{"formula": "Li2ZnBr2Cl2", "sg": "Cmm2", "xc": "DFT-PBEsol", "mean electron effective mass [electron masses]": 0.38}
{"formula": "LaCu2Zn2", "sg": "I4/mmm", "xc": "BEEF-vdW", "remark": "without LO-TO splitting", "highest zone-center phonon frequency [cm⁻¹]": 186}